First-principles data

GFN1-xTB (tight binding) run on SnSi4C5 (space group R3m) (remark: without LO-TO splitting) finished: top optical phonon = 877 cm-1
SevenNet-l3i5 (machine-learned potential) run on AlInO3 (space group No. 167) (remark: without LO-TO splitting) finished: top optical phonon = 697 cm-1